Computed values

Task: estimate the r2SCAN+U result for La₂CoPdO₆ [P2₁/c].
Answer: mean Bader basin volume (La) 17.5 Å³, mean Bader basin volume (Co) 8.4 Å³, mean Bader basin volume (Pd) 10.8 Å³ and mean Bader basin volume (O) 11.7 Å³

Task: estimate the r²SCAN result for Zr₄NiRu₃ [Pmmm].
Answer: mean Bader basin volume (Zr) 13.4 Å³, mean Bader basin volume (Ni) 17.7 Å³ and mean Bader basin volume (Ru) 21.9 Å³

Task: estimate the r²SCAN result for Mg₄NiCu [P4/mcc].
Answer: mean Bader basin volume (Mg) 8.7 Å³, mean Bader basin volume (Ni) 35.8 Å³ and mean Bader basin volume (Cu) 33.4 Å³

Task: estimate the r²SCAN result for LaCoIrSn₂ [P4/nmm].
Answer: mean Bader basin volume (La) 22.1 Å³, mean Bader basin volume (Co) 17.1 Å³, mean Bader basin volume (Ir) 23.2 Å³ and mean Bader basin volume (Sn) 21.4 Å³

Q: What does r²SCAN give for Sc₂AuGa₂ [P4/mbm]?
A: The mean Bader basin volume (Sc) is 12.0 Å³, the mean Bader basin volume (Au) is 27.9 Å³ and the mean Bader basin volume (Ga) is 20.2 Å³.

Task: estimate the r2SCAN+U result for KTl2Cu2F7 [I4/mmm].
Answer: mean Bader basin volume (K) 17.4 Å³, mean Bader basin volume (Tl) 28.4 Å³, mean Bader basin volume (Cu) 8.5 Å³ and mean Bader basin volume (F) 13.2 Å³

Task: estimate the r2SCAN+U result for CrPaOsO₆ [P-31c].
Answer: mean Bader basin volume (Cr) 7.8 Å³, mean Bader basin volume (Pa) 15.5 Å³, mean Bader basin volume (Os) 12.1 Å³ and mean Bader basin volume (O) 11.5 Å³

Q: What does r²SCAN give for SrO2 [C2/c]?
A: The mean Bader basin volume (Sr) is 16.5 Å³ and the mean Bader basin volume (O) is 14.2 Å³.

Q: What does r2SCAN+rVV10 give for Ca₂YbSbBr₃ [P4/mmm]?
A: The mean Bader basin volume (Ca) is 14.5 Å³, the mean Bader basin volume (Yb) is 18.1 Å³, the mean Bader basin volume (Sb) is 48.7 Å³ and the mean Bader basin volume (Br) is 40.8 Å³.

Task: estimate the r2SCAN+rVV10 result for AcGaS₃ [C2/m].
Answer: mean Bader basin volume (Ga) 12.1 Å³, mean Bader basin volume (Ac) 24.7 Å³ and mean Bader basin volume (S) 28.4 Å³

Task: estimate the r²SCAN result for AlTi₃S₆ [P-1].
Answer: mean Bader basin volume (Al) 4.6 Å³, mean Bader basin volume (Ti) 9.4 Å³ and mean Bader basin volume (S) 24.4 Å³

Task: estimate the r2SCAN+rVV10 result for C₁₄H₁₃F₃O₅ [P-1].
Answer: mean Bader basin volume (C) 8.1 Å³, mean Bader basin volume (H) 6.1 Å³, mean Bader basin volume (O) 14.7 Å³ and mean Bader basin volume (F) 15.1 Å³

Q: What does r²SCAN give for TlBiP₂S₆ [P2₁]?
A: The mean Bader basin volume (Tl) is 30.6 Å³, the mean Bader basin volume (Bi) is 22.4 Å³, the mean Bader basin volume (P) is 10.9 Å³ and the mean Bader basin volume (S) is 29.1 Å³.

Q: What does r2SCAN+rVV10 give for TlBr2 [I41/a]?
A: The mean Bader basin volume (Tl) is 26.6 Å³ and the mean Bader basin volume (Br) is 38.3 Å³.

Q: What does r²SCAN give for Ni3Pt7 [P-1]?
A: The mean Bader basin volume (Ni) is 10.1 Å³ and the mean Bader basin volume (Pt) is 15.9 Å³.

Q: What does r2SCAN+rVV10 give for C₅H₆AgN₃O₃ [P1]?
A: The mean Bader basin volume (Ag) is 21.1 Å³, the mean Bader basin volume (C) is 9.8 Å³, the mean Bader basin volume (O) is 15.5 Å³, the mean Bader basin volume (N) is 10.4 Å³ and the mean Bader basin volume (H) is 5.0 Å³.

Q: What does r²SCAN give for Hf₄TiRh₅ [P4/mmm]?
A: The mean Bader basin volume (Hf) is 13.2 Å³, the mean Bader basin volume (Ti) is 9.8 Å³ and the mean Bader basin volume (Rh) is 20.9 Å³.

Q: What does r2SCAN+U give for La₄MgMn₃O₁₂ [P-1]?
A: The mean Bader basin volume (La) is 17.4 Å³, the mean Bader basin volume (Mg) is 4.4 Å³, the mean Bader basin volume (Mn) is 7.1 Å³ and the mean Bader basin volume (O) is 12.0 Å³.

Q: What does r²SCAN give for Ag₂InAsS₄ [P1]?
A: The mean Bader basin volume (Ag) is 19.8 Å³, the mean Bader basin volume (In) is 16.3 Å³, the mean Bader basin volume (As) is 17.6 Å³ and the mean Bader basin volume (S) is 23.6 Å³.

Task: estimate the r²SCAN result for Na5Au3 [I4/mcm].
Answer: mean Bader basin volume (Na) 10.2 Å³ and mean Bader basin volume (Au) 44.4 Å³

Task: estimate the r²SCAN result for MnCrNbTe4 [Cm].
Answer: mean Bader basin volume (Mn) 13.5 Å³, mean Bader basin volume (Cr) 12.4 Å³, mean Bader basin volume (Nb) 16.6 Å³ and mean Bader basin volume (Te) 33.9 Å³

Q: What does r2SCAN+rVV10 give for Tl₂SeBr₄Cl₂ [I4/mmm]?
A: The mean Bader basin volume (Tl) is 30.8 Å³, the mean Bader basin volume (Se) is 14.6 Å³, the mean Bader basin volume (Br) is 31.9 Å³ and the mean Bader basin volume (Cl) is 28.0 Å³.

Q: What does r2SCAN+rVV10 give for LiAg2IrF8 [P2/m]?
A: The mean Bader basin volume (Li) is 3.6 Å³, the mean Bader basin volume (Ag) is 17.3 Å³, the mean Bader basin volume (Ir) is 12.0 Å³ and the mean Bader basin volume (F) is 14.2 Å³.

Task: estimate the r²SCAN result for Ni₃Ir₁₃ [Amm2].
Answer: mean Bader basin volume (Ni) 10.0 Å³ and mean Bader basin volume (Ir) 14.5 Å³

Task: estimate the r²SCAN result for ScNi₂Pt [P4/mmm].
Answer: mean Bader basin volume (Sc) 9.2 Å³, mean Bader basin volume (Ni) 12.8 Å³ and mean Bader basin volume (Pt) 19.8 Å³

Task: estimate the r²SCAN result for LiEuB3S6 [Cc].
Answer: mean Bader basin volume (Li) 4.0 Å³, mean Bader basin volume (Eu) 20.8 Å³, mean Bader basin volume (B) 4.3 Å³ and mean Bader basin volume (S) 31.5 Å³

Task: estimate the r²SCAN result for ZrTiFe₂ [P4/mmm].
Answer: mean Bader basin volume (Zr) 14.0 Å³, mean Bader basin volume (Ti) 11.1 Å³ and mean Bader basin volume (Fe) 17.8 Å³

Q: What does r²SCAN give for Mn₂Rh₃Ga [Cmmm]?
A: The mean Bader basin volume (Mn) is 10.3 Å³, the mean Bader basin volume (Rh) is 17.1 Å³ and the mean Bader basin volume (Ga) is 11.1 Å³.

Q: What does r²SCAN give for Gd3MgPdCd2Ga2 [Amm2]?
A: The mean Bader basin volume (Gd) is 19.9 Å³, the mean Bader basin volume (Mg) is 7.5 Å³, the mean Bader basin volume (Pd) is 28.2 Å³, the mean Bader basin volume (Cd) is 23.9 Å³ and the mean Bader basin volume (Ga) is 29.4 Å³.

Q: What does r²SCAN give for MgNiRuSn [F-43m]?
A: The mean Bader basin volume (Mg) is 5.1 Å³, the mean Bader basin volume (Ni) is 15.3 Å³, the mean Bader basin volume (Ru) is 21.3 Å³ and the mean Bader basin volume (Sn) is 17.9 Å³.

Task: estimate the r²SCAN result for CsLi₆NbO₆ [R-3m].
Answer: mean Bader basin volume (Cs) 26.8 Å³, mean Bader basin volume (Li) 2.9 Å³, mean Bader basin volume (Nb) 9.1 Å³ and mean Bader basin volume (O) 15.6 Å³

Q: What does r2SCAN+rVV10 give for Rb₃InS₃ [C2/m]?
A: The mean Bader basin volume (Rb) is 29.6 Å³, the mean Bader basin volume (In) is 19.3 Å³ and the mean Bader basin volume (S) is 39.8 Å³.